Calculated properties

Formula, Space group, System, Theory, Remark, Result
B2 RuSi, -, "Hf-for-Ru substitution (Hf(Ru)), 1 in every 16 substituted", DFT (r2SCAN), -, D(E) averaged from about 0.4 eV below to about 0.4 eV above EF 0.328 states/eV per atom
Hf2Pt9Ga, P4/mmm, -, hybrid DFT (HSE06), -, D(E) averaged from about 0.4 eV below to about 0.4 eV above EF 0.298 states/eV per atom
Y2Au4Zn5, Fmmm, -, DFT (r2SCAN), -, D(E) averaged from about 0.4 eV below to about 0.4 eV above EF 0.345 states/eV per atom
Ni₄PtIr₃Si₈, "Pm, monoclinic", "neutral interstitial Ni (Niᵢ), simulation box of 32 atoms", DFT (r2SCAN), -, D(E) averaged from about 0.4 eV below to about 0.4 eV above EF 0.232 states/eV per atom
Hf₅InN₄, "C2/m, monoclinic", -, optB88-vdW, -, D(E) averaged from about 0.4 eV below to about 0.4 eV above EF 0.532 states/eV per atom
NbBa₅N₄F₂, "Amm2, orthorhombic", "P-for-N substitution (P(N)) (4-fold site), 1 in every 16 substituted", DFT (r2SCAN), "doubtful: the average over energy may be far from the value at the Fermi level itself, and can even change the other way", D(E) averaged from about 0.4 eV below to about 0.4 eV above EF 0.173 states/eV per atom
Al₆AgSr, "P4/mmm, tetragonal", "neutral Ag-site vacancy (V(Ag)), simulation box of 32 atoms", DFT-PBEsol, -, D(E) averaged from about 0.4 eV below to about 0.4 eV above EF 0.297 states/eV per atom
TaW₂VS₈, "P3m1, trigonal", "neutral W-site vacancy (v(W)) (site 2 of 2), simulation box of 36 atoms", rVV10, -, D(E) averaged from about 0.4 eV below to about 0.4 eV above EF 0.338 states/eV per atom; electron spin polarization in an energy window around EF -15.76 %; maximum local spin moment 0.822 μ_B
Pt₃Ir₃Ti₂, "Pmmm, orthorhombic", -, SOGGA, -, D(E) averaged from about 0.4 eV below to about 0.4 eV above EF 0.478 states/eV per atom
L12 Fe3Ga, Pm-3m, "Mn substituting for Fe, 1 in 24", DFT-PBEsol, -, D(E) averaged from about 0.4 eV below to about 0.4 eV above EF 0.738 states/eV per atom; electron spin polarization in an energy window around EF -5.84 %; net magnetic moment of the simulation cell (spin only) 53.95 μ_B; maximum local spin moment 2.405 μ_B
YNb2Pd9, I4/mmm, "neutral Pd vacancy (site 3 of 4), 24-atom cell", hybrid DFT (HSE06), -, D(E) averaged from about 0.4 eV below to about 0.4 eV above EF 0.314 states/eV per atom
TaW2MoSe8, P-6m2, "neutral Se vacancy (site 1 of 4), 36-atom cell", DFT (r2SCAN), -, D(E) averaged from about 0.4 eV below to about 0.4 eV above EF 0.250 states/eV per atom
Cu₂AgAu₂Pd₂, "C2/m, monoclinic", "neutral Au-site vacancy (V(Au)), simulation box of 28 atoms", DFT (r2SCAN), -, D(E) averaged from about 0.4 eV below to about 0.4 eV above EF 0.294 states/eV per atom
BiNiLa, "P6₃/mmc, hexagonal", -, rVV10, -, D(E) averaged from about 0.4 eV below to about 0.4 eV above EF 0.579 states/eV per atom
Mo₅Ti₅Ge₃Si₃, "Cm, monoclinic", "Mn-for-Ti substitution (Mn(Ti)) (next to 2 Ge, 2 Mo, 3 Si and 4 Ti), 1 in every 10 substituted", hybrid DFT (HSE06), -, D(E) averaged from about 0.4 eV below to about 0.4 eV above EF 0.383 states/eV per atom; electron spin polarization in an energy window around EF 3.03 %; net magnetic moment of the simulation cell (spin only) 4.029 μ_B; maximum local spin moment 4.002 μ_B
Al₃Ni₂V, "P4/mmm, tetragonal", "neutral N at an interstitial site (Nᵢ), simulation box of 24 atoms", DFT (r2SCAN), -, D(E) averaged from about 0.4 eV below to about 0.4 eV above EF 0.460 states/eV per atom
Al₆Mn, "Cmcm, orthorhombic", "Au-for-Al substitution (Au(Al)) (site 1 of 3), 1 in every 24 substituted", DFT (r2SCAN), -, D(E) averaged from about 0.4 eV below to about 0.4 eV above EF 0.390 states/eV per atom
SrPd2Bi2, P-1, "neutral Pd vacancy (9-fold site), 30-atom cell", hybrid DFT (HSE06), -, D(E) averaged from about 0.4 eV below to about 0.4 eV above EF 0.413 states/eV per atom
Ru₃Sr₂BaO₉, "R3m, rhombohedral", -, DFT-PBEsol, -, D(E) averaged from about 0.4 eV below to about 0.4 eV above EF 0.585 states/eV per atom
Ca6Pd2Ge, P31m, "neutral C interstitial, 27-atom cell", DFT (r2SCAN), -, D(E) averaged from about 0.4 eV below to about 0.4 eV above EF 0.482 states/eV per atom
Ga₂Fe₆B, "P31m, trigonal", "neutral Fe-site vacancy (V(Fe)) (9-fold site), simulation box of 27 atoms", BEEF-vdW, -, D(E) averaged from about 0.4 eV below to about 0.4 eV above EF 0.686 states/eV per atom; electron spin polarization in an energy window around EF -42.93 %; net magnetic moment of the simulation cell (spin only) 38.22 μ_B; maximum local spin moment 2.456 μ_B
Ag2Cu, P3m1, "In substituting for Ag (site 6 of 6), 1 in 24", DFT (r2SCAN), -, D(E) averaged from about 0.4 eV below to about 0.4 eV above EF 0.284 states/eV per atom
Ga₂Au₂Ba, "P4/nmm, tetragonal", "neutral Ba-site vacancy (V(Ba)), simulation box of 40 atoms", hybrid DFT (HSE06), -, D(E) averaged from about 0.4 eV below to about 0.4 eV above EF 0.454 states/eV per atom
Ga₃CuPd₄Ce₂, "P-4m2, tetragonal", -, MS0, "doubtful: the cells may be in different spin or electronic states, so their differences needn't come from the stated change", D(E) averaged from about 0.4 eV below to about 0.4 eV above EF 0.990 states/eV per atom; electron spin polarization in an energy window around EF 48.37 %; maximum local spin moment 0.825 μ_B